First-principles data

We ran HSE on orthorhombic LiCdAsO4 [No. 63] and found that its calculated minimum direct energy gap is 4.27 eV and its calculated E_gap with SO coupling is 3.99 eV.

We ran r²SCAN on orthorhombic IrSe2 [No. 62] and found that its equilibrium crystal shape (ECS) elongation is 1.33, its flatness of the equilibrium crystal habit is 1.19, its area fraction of the dominant facet family in the Wulff shape is 29 %, its Wulff-shape surface energy Σγ_hkl A_hkl/ΣA_hkl is 0.809 J/m², its formation energy of a 5 nm nanoparticle is -0.284 eV per atom and its equilibrium morphology sphericity is 0.90.

When the (1 0 0) surface of tetragonal CrNiRh2 [No. 123] is calculated with r²SCAN, the surface energy per unit area is 2.43 J/m².

We ran r²SCAN on rhombohedral YNi6Ge4 [No. 166] and found that its mass density is 8.33 g/cm3, its decomposition energy (negative if stable) is 141 meV per atom, its cohesive energy (E_coh) is 4.65 eV per atom and its density of states at the Fermi level is 0.73 per eV per atom.

We ran r²SCAN on a neutral vacant nitrogen site in orthorhombic CdIn2GeN4 [No. 31] and found that its change in net spin moment caused by a single vacancy is 0.00 μ_B.

When the (1 0 1) surface of tetragonal MgZnSi2As4 [No. 82] is calculated with r²SCAN+rVV10, the surface energy per unit area is 0.91 J/m².

We ran the study of adsorption in HSE06+D4 (starting from r²SCAN's structures) on the (1 0 0) surface of cubic Ni4TiGeO8 [No. 216] and found that its energy of adsorption of CO from the D4-corrected HSE06 hybrid functional is -0.62 eV, its energy of adsorption of H2O from the D4-corrected HSE06 hybrid functional is -1.36 eV and its HSE06-D4 relative adsorption energy ΔΔE_ads(CO − H2O) is 0.75 eV.

We ran r²SCAN+rVV10 on GeIrSe [P21/c] and found that its mass density is 10.65 g/cm3, its decomposition energy (negative if stable) is 65 meV per atom and its cohesive energy (E_coh) is 5.20 eV per atom.

When the (013) surface of In3AsS2 [Immm] is calculated with r²SCAN, the work function φ is 4.18 eV.

We ran r²SCAN+rVV10 on hexagonal GdMgIn [No. 189] and found that its volume per atom is 25.6 Å³ per atom.

When orthorhombic CaHgCd2 [No. 63] is calculated with r²SCAN, the ΔE_f is -0.36 eV per atom.

We ran r²SCAN+rVV10 on CrTeCl [Pmmn] and found that its ΔE_f is -0.92 eV per atom.

When LiNbO3-type ZnTiO3 is calculated with derived from HSE06, and from the study of self-trapping (r²SCAN, with the carrier's self-interaction removed), with any spin-orbit correction, the calculated self-trapped electron level above the VBM (any SOC correction included in the gap) is 3.37 eV.

When C40 NbGe2 is calculated with r²SCAN, the shear modulus G is 117 GPa and the Young's modulus of elasticity is 280 GPa.

When Ti4Nb3Al9 [P4/mmm] is calculated with r²SCAN, the volume per atom is 16.2 Å³ per atom.

When the (1 1 2) surface of orthorhombic LiNdBi [No. 62] is calculated with r²SCAN+rVV10, the surface energy per unit area is 0.89 J/m².

When monoclinic Au5Sn7 [No. 12] is calculated with r²SCAN+rVV10, the volume per atom is 23.8 Å³ per atom.

We ran r²SCAN on orthorhombic Sm2Ir3Ga9 [No. 63] and found that its bulk modulus B_0 is 139 GPa.

We ran HSE on monoclinic Y4Ga2O9 [No. 14] and found that its calculated minimum direct energy gap is 5.36 eV, its calculated E_gap with SO coupling is 5.36 eV, its mass density is 5.06 g/cm3 and its decomposition energy (negative if stable) is 21 meV per atom.

When hexagonal Zr2GeN [No. 194] is calculated with r²SCAN, the volume per atom is 15.9 Å³ per atom.

We ran HSE on Ba2ZrF8 [Pnma] and found that its calculated E_g is 8.47 eV.

We ran r²SCAN on the (1 2 1) surface of perovskite LuGaO3 [No. 62] and found that its molecular H2 adsorption energy (DFT, r2SCAN) is -0.23 eV.

We ran r²SCAN on orthorhombic Li3SbS4 [No. 31] and found that its ΔE_f is -0.99 eV per atom.

When η-AuSn4 [Ccce] is calculated with r²SCAN+rVV10, the bulk modulus B_0 is 65 GPa.